Ga$_2$O$_3$ in the amorphous phase, Ga atom (bonded to 4 O at 1.78 to 1.94 Å), pristine structure from quench run 5
functional: DFT-r2SCAN
remark: such values missed their lab check; a learned potential made the glass; the sign means little, as η is near 1
⁷¹Ga quadrupole coupling constant (C_Q): -26.8 MHz
EFG asymmetry parameter η: 1

monoclinic zirconia (P2$_1$/c), tellurium dopant on an oxygen site (Te$_\text{O}$), charge -1, spin 1/2, on the O site with 3 Zr at a mean 2.09 Å, about C1 symmetry, nucleus: O with 4 Zr at 2.14 to 2.28 Å, 2.25 Å from the atom with the most spin
functional: DFT-HSE06
isotropic part of the ¹⁷O hyperfine tensor: 2.16 MHz
electron–nuclear dipolar coupling constant T for ¹⁷O (A∥ = A$_{iso}$ + 2T): -2.29 MHz
¹⁷O quadrupole coupling constant: -0.87 MHz
EFG asymmetry parameter η: 0.84
net unpaired spin inside the atomic Voronoi polyhedron: 0.027 electrons
l = 1 component of the spin population in the atom's PAW sphere: 0.002 electrons

OH-terminated amorphous Al$_2$O$_3$ (7.2 OH nm⁻²), C atom (in a molecule with no bond to the surface; bonded to O and W; one of 6 alike) of intact adsorbed W(CO)6, at a coverage of 0.90/nm²
functional: r²SCAN+rVV10
remark: one small patch, and a learned potential made the glass; the surface is metastable, as it has a lower form; a bond of the surface opens
C-O bond distance: 1.14 Å
C-W bond distance: 2.05 Å
Δz above the uppermost heavy atom of the adsorbate-free surface: 1.8 Å

(0001) face of beta-Si$_3$N$_4$ carrying 6.0 NH$_2$ sites and 6.0 NH sites per nm², band of the symmetric N-H stretch of weakly hydrogen-bonded NH2 bonded to Hf and Si (the lower in wavenumber of 2 such; one mode per cell) at the reacting site before the step N-HfCl(NH2)2* + NH3 → N-Hf(NH2)3* + HCl (earlier: HfCl4 binds at N-H and loses Cl as HCl, then NH3 replaces the grafted group's Cl with NH2, releasing HCl (twice)), simulation cell of 1.5 nm²
functional: rev-vdW-DF2
remark: not checked against measurements
surface-normal component of the infrared intensity per cell: 24 km/mol

clean wurtzite ZnO(10$\bar{1}$0), surface Zn atom (bonded to H and 3 O; level with the adsorbate-free surface's top heavy atom) beside reacted Si2H6 (split into H4Si2 (on O and Zn) and 2 × H (on Zn)), at a coverage of 0.75/nm²
functional: PBEsol ΔSCF on r²SCAN+rVV10 geometries
remark: its lab check passed, but had no case like this; its calibration, in a metal, may not carry over; other products may be lower
Zn 2p3/2 BE (vs. E$_{vac}$ of the adsorbate-free surface, one-point calibration to experiment): 1026.40 eV

a-InGaZnO$_4$ (6.9 OH/nm²), band of the C-C stretch of CH3 bonded to C (mixed with the skeletal bend at SiH2 bonded to N and O; bend of OH bonded to Ga and In; the 3rd highest in wavenumber of 3 such; one mode per cell) at the reacting site before the step O-H* + O-SiH2(NHtBu)* → (O)2SiH2* + tBuNH2 (earlier: SiH2(NHtBu)2 binds at O-H and loses NHtBu as tBuNH2), simulation cell of 1.2 nm²
functional: rev-vdW-DF2
remark: not checked against measurements; one small patch, and a learned potential made the glass
surface-normal component of the infrared intensity per cell: 14 km/mol

amorphous ternary oxide containing gallium and zinc in a mole ratio of 1 to 5, O atom (neighbours Ga at 1.85 Å (which has 4 O), Zn at 1.91 Å (4 O), Zn at 1.98 Å (4 O), Zn at 2.40 Å (4 O)), quenched, defect-free, sample ID 5, 1 eV broadening applied, energy calibrant: measured ZnO peak
functional: r²SCAN with half a core hole
remark: such values missed their lab check; a learned potential made the glass
O K-edge XANES onset energy at σ = 0.25 Mb: 532.42 eV
E$_{centroid}$ (O K-edge XAS, 528–548 eV): 539.17 eV
O K-edge XAS peak position (1st of 4 peaks): 534.3 eV
O K-edge absorption peak energy (2nd of 4 peaks): 537.7 eV
O K-edge XAS peak energy E$_{peak}$ (3rd of 4): 541.8 eV
4th peak energy in O K-XANES (of 4 peaks): 545.9 eV

reaction SiH$_4$* + I* → SiH$_3$* + HI* on Si-terminated NbSi$_2$(10$\bar{1}$2) precovered with 5.2 I per nm², A = 1.53 nm²
functional: rev-vdW-DF2
remark: this method missed its lab check on clean surfaces' barriers; the layer rearranges into a higher form than its reference, and a lower one may exist; the barrier may be too high, as the path starts above the reactants' lowest state
activation barrier from reactants adsorbed at infinite separation: 2.24 eV

amorphous ternary oxide containing indium and gallium in a mole ratio of 3 to 1, In atom (neighbours O at 2.05, 2.13, 2.21 and 2.33 Å; H at 1.79 Å; nearest metal In at 3.14 Å; 1.79 Å from the defect) at interstitial H (charge -1; as H on metal; nearest metals In at 1.8 Å, Ga at 2.1 Å, In at 2.7 Å, In at 2.9 Å and In at 3.3 Å)
functional: DFT-r2SCAN
remark: not checked against measurements; a learned potential made the glass; usually not the lowest form at this charge; without the cell's charged background, about 0.2 eV higher per unit of positive charge; with the core hole its sign may differ
In 1s BE shift (initial state only) vs. mean In BE of the defect-free film: -0.02 eV
defect-induced initial-state shift in the In 1s binding energy of the same atom: -0.14 eV

amorphous Zr2Al2O7, reaction Al-O + HCl → Al-Cl + H-O of one molecule with one Al-O bond, at one 1.81 Å bond picked as typical, with the attacked Al bonded to 5 O, and the leaving O to 1 Al and 2 Zr at angles of 101° and 125° to the bond
functional: r²SCAN+rVV10
remark: this method missed its lab check on reaction energies; a learned potential made the glass; other bonds change too; the search is unsure in glasses with a metal; the molecule falls apart with no barrier; the attacked bond doesn't fully break
Δ$_r$G at 25 °C and gas partial pressures of 1 bar each: 2.25 eV
Δ$_r$G at 400 °C and gas partial pressures of 1 bar each: 2.87 eV
Δ$_r$G at 900 °C and gas partial pressures of 1 bar each: 3.68 eV

amorphous ternary oxide containing indium and gallium in a mole ratio of 2 to 1, O atom (neighbours Ga at 1.93 Å (which has 4 O), In at 2.11 Å (5 O), In at 2.28 Å (6 O), In at 2.44 Å (6 O)), quenched, defect-free, sample ID 6, 1 eV broadening applied, energy calibrant: measured ZnO peak
functional: r²SCAN with half a core hole
remark: not checked against measurements; a learned potential made the glass
maximum cross-section σ$_{max}$ of the 1st of 2 O K-edge absorption peaks: 1.40 Mb
O K-edge absorption cross section at the 2nd of 2 peaks: 0.74 Mb

initially adsorbate-free Al(111) slab with H added at an areal density of 3.6 nm⁻², recoil ejection of AlH from the surface, 0.83 nm² cell, 0 K, initial velocity along the outward normal given to the whole AlH unit, which is anchored by 6 Al-Al bonds and whose Al sits 1.61 Å below the top atom
functional: r²SCAN+rVV10 on r²SCAN geometries
remark: the same calculation in r2SCAN missed its lab check on differences between elements' cohesive energies
energy to remove a neutral AlH fragment to infinity without any relaxation: 3.34 eV

cleavage of the Ge–O bond by aqueous OH⁻ in the Ge(OGeH$_3$)$_2$(OH)-OGeH$_3$ cluster model of GeO$_2$, 3 additional explicit water molecules, 1 M etchant, associative mechanism
functional: r²SCAN-D4/SMD//B3LYP-D4
remark: this method missed its lab check
Gibbs free energy barrier at 25 °C (largest rise from the reactants or any preceding minimum): 35.9 kJ mol⁻¹
log10 k (Eyring, per bond, k in s⁻¹, 25 °C, 1 M etchant): 6.5

the reaction H2* + Cl* → HCl* + H* on Al-terminated γ-TiAl(110) precovered with 11.0 Cl per nm², 1.37 nm² cell
functional: harmonic transition-state theory on optB88-vdW//rev-vdW-DF2
remark: the same calculation in rev-vdW-DF2 missed its lab check on clean surfaces' barriers; the surface itself rearranges; the layer rearranges into a lower form than its reference; the layer has a lower arrangement that the search missed; the barrier may be too high, as the path starts above the reactants' lowest state; may include a further rebuilding of the surface; the layer is metastable
log10(k$_f$/s⁻¹) at 200 °C, per site at unit coverages: -23.5
log10(k$_f$/s⁻¹) at 300 °C, per site at unit coverages: -17.8
log10(k$_f$/s⁻¹) at 400 °C, per site at unit coverages: -13.7

intermediate in the aqueous cleavage of the Si-O bond of Si(C2H5)(CH3)2-OSiH3 (a cluster model of a silylated oxide or low-k film) by OH⁻, 3 further explicit waters, etchant at 1 mol/L, associative path; at this point: adduct
functional: ωB97M-V/SMD//B3LYP-D4
Si–O(leaving group) Wiberg bond index: 0.47
IAO atomic charge at the Si centre: 1.51 e
partial charge on the leaving oxygen from intrinsic atomic orbital analysis: -1.05 e

In-Ga-Zn oxide (amorphous, 1:3:2 metal atomic ratio), O atom (of a hydroxyl; neighbours Zn at 1.96 Å (which has 5 O), Zn at 2.03 Å (4 O), In at 2.56 Å (4 O); H at 0.974 Å; 0.97 Å from the defect) at interstitial H (charge -1; as a hydroxyl; nearest metals Zn at 2.4 Å, Zn at 2.4 Å, Zn at 2.4 Å, Ga at 2.6 Å and In at 2.7 Å)
functional: HSE06 ΔSCF on r²SCAN geometries
remark: a learned potential made the glass; metals trap two of the electrons, and in HSE06 such forms are almost never as stable as charge +1; includes a lasting rearrangement of the glass; without the cell's charged background, about 0.2 eV higher per unit of positive charge
O 1s XPS binding energy shift vs. the mean over O atoms in the defect-free film: 0.39 eV